First-principles data

Q: What does DFT (r2SCAN) give for IrZrSi (space group Pnma, orthorhombic)?
A: The elastic constant C44 is 135 GPa, the elastic constant C55 is 132 GPa and the elastic constant C66 is 128 GPa.

Q: What does DFT (r2SCAN) give for GaIn3Ba3 (space group C2/m, monoclinic)?
A: The elastic constant C46 is 2.3 GPa.

Q: What does DFT (r2SCAN) give for Ni4Co2Sc (space group I4/mmm, tetragonal)?
A: The elastic constant C11 is 247 GPa, the elastic constant C12 is 164 GPa, the elastic constant C13 is 108 GPa, the elastic constant C33 is 331 GPa, the elastic constant C44 is 64.1 GPa and the elastic constant C66 is 86.3 GPa.

Q: What does DFT (r2SCAN) give for WMn2Ni9 (space group P4/mmm)?
A: The elastic constant C11 is 298 GPa, the elastic constant C12 is 164 GPa, the elastic constant C13 is 163 GPa, the elastic constant C33 is 291 GPa, the elastic constant C44 is 145 GPa and the elastic constant C66 is 146 GPa.